Calculated properties

| compound | symmetry | system | theory | result |
|---|---|---|---|---|
| Cu2PbS2Te | Imm2 | - | PBEsol+DMFT | maximum dynamically screened moment of a d shell in the paramagnetic state 0.019 Bohr magnetons; maximum instantaneous local moment of a d shell 0.439 Bohr magnetons; m*/m_band 1.009 |
| LaCo12 | I4/mmm | - | PBEsol+DMFT | maximum dynamically screened moment of a d shell in the paramagnetic state 0.954 Bohr magnetons; maximum instantaneous local moment of a d shell 1.669 Bohr magnetons; m*/m_band 2.574 |
| NbS2 (niobium disulfide) | R-3m | - | PBEsol+DMFT | maximum dynamically screened moment of a d shell in the paramagnetic state 0.159 Bohr magnetons; maximum instantaneous local moment of a d shell 1.675 Bohr magnetons; m*/m_band 1.116 |
| TiMnCo4Pb2 | P4/nmm | - | PBEsol+DMFT | maximum dynamically screened moment of a d shell in the paramagnetic state 3.636 Bohr magnetons; maximum instantaneous local moment of a d shell 3.769 Bohr magnetons |
| RhCo3C | Pm-3m | on the lattice of RhCo3N | PBEsol+DMFT | maximum dynamically screened moment of a d shell in the paramagnetic state 0.504 Bohr magnetons; maximum instantaneous local moment of a d shell 1.552 Bohr magnetons; m*/m_band 1.832 |
| Mn4Rh4Ir3PtSi4 | P-43m | - | PBEsol+DMFT | maximum dynamically screened moment of a d shell in the paramagnetic state 3.755 Bohr magnetons; maximum instantaneous local moment of a d shell 3.878 Bohr magnetons |
| Ti2FeIr2PdTl2 | P-4m2 | - | PBEsol+DMFT | maximum dynamically screened moment of a d shell in the paramagnetic state 0.653 Bohr magnetons; maximum instantaneous local moment of a d shell 1.882 Bohr magnetons; m*/m_band 1.431 |
| BaSrMnVO6 | F-43m | - | PBEsol+DMFT | maximum dynamically screened moment of a d shell in the paramagnetic state 2.880 Bohr magnetons; maximum instantaneous local moment of a d shell 3.079 Bohr magnetons |
| Hf2Mn2N | Cmmm | - | PBEsol+DMFT | maximum dynamically screened moment of a d shell in the paramagnetic state 2.429 Bohr magnetons; maximum instantaneous local moment of a d shell 2.960 Bohr magnetons |
| MnCoZn2 | I4/mmm | - | PBEsol+DMFT | maximum dynamically screened moment of a d shell in the paramagnetic state 3.159 Bohr magnetons; maximum instantaneous local moment of a d shell 3.353 Bohr magnetons |
| Sc4RhCu2Al | R-3m | - | PBEsol+DMFT | maximum dynamically screened moment of a d shell in the paramagnetic state 0.000 Bohr magnetons; maximum instantaneous local moment of a d shell 1.176 Bohr magnetons; m*/m_band 1.005 |
| Mn3Au5 | Cmmm | 6 GPa | PBEsol+DMFT | maximum dynamically screened moment of a d shell in the paramagnetic state 3.878 Bohr magnetons; maximum instantaneous local moment of a d shell 3.957 Bohr magnetons |
| MnIrPt6 | I4/mmm | -1.2% biaxial strain in the (001) plane | PBEsol+DMFT | maximum dynamically screened moment of a d shell in the paramagnetic state 4.256 Bohr magnetons; maximum instantaneous local moment of a d shell 4.330 Bohr magnetons |
| hcp ruthenium | - | [1-100], [0001] shear strain component = +1.12% | PBEsol+DMFT | maximum dynamically screened moment of a d shell in the paramagnetic state 0.081 Bohr magnetons; maximum instantaneous local moment of a d shell 1.585 Bohr magnetons; m*/m_band 1.185 |
| Ti8GaN4 | I4/m | - | PBEsol+DMFT | maximum dynamically screened moment of a d shell in the paramagnetic state 0.083 Bohr magnetons; maximum instantaneous local moment of a d shell 1.559 Bohr magnetons; m*/m_band 1.181 |
| In2Ga2ZnCuO8 | Pm | -2% strain applied along the [010] axis | PBEsol+DMFT | maximum dynamically screened moment of a d shell in the paramagnetic state 0.927 Bohr magnetons; maximum instantaneous local moment of a d shell 0.967 Bohr magnetons |
| Cr2Cu5Ni | I4/mmm | - | PBEsol+DMFT | maximum dynamically screened moment of a d shell in the paramagnetic state 4.080 Bohr magnetons; maximum instantaneous local moment of a d shell 4.200 Bohr magnetons |
| Ca2NiO3F | P4/nmm | - | PBEsol+DMFT | maximum dynamically screened moment of a d shell in the paramagnetic state 0.924 Bohr magnetons; maximum instantaneous local moment of a d shell 1.391 Bohr magnetons; m*/m_band 3.377 |
| V2FeCu5 | P-4m2 | - | PBEsol+DMFT | maximum dynamically screened moment of a d shell in the paramagnetic state 1.077 Bohr magnetons; maximum instantaneous local moment of a d shell 2.091 Bohr magnetons; m*/m_band 1.982 |
| MgMnCoPt | P-42m | - | PBEsol+DMFT | maximum dynamically screened moment of a d shell in the paramagnetic state 3.591 Bohr magnetons; maximum instantaneous local moment of a d shell 3.735 Bohr magnetons |
| FeGaO4 | I41md | - | PBEsol+DMFT | maximum dynamically screened moment of a d shell in the paramagnetic state 2.848 Bohr magnetons; maximum instantaneous local moment of a d shell 3.114 Bohr magnetons |
| FeCdGa5 | Ama2 | - | PBEsol+DMFT | maximum dynamically screened moment of a d shell in the paramagnetic state 0.315 Bohr magnetons; maximum instantaneous local moment of a d shell 1.756 Bohr magnetons; m*/m_band 1.264 |
| Ba3Ta2CrO9 | P-3m1 | +2% axial strain along [0001] at fixed cross-section | PBEsol+DMFT | maximum dynamically screened moment of a d shell in the paramagnetic state 2.810 Bohr magnetons; maximum instantaneous local moment of a d shell 2.957 Bohr magnetons |
| MnOs6Al5 | Cmmm | - | PBEsol+DMFT | maximum dynamically screened moment of a d shell in the paramagnetic state 2.488 Bohr magnetons; maximum instantaneous local moment of a d shell 2.869 Bohr magnetons |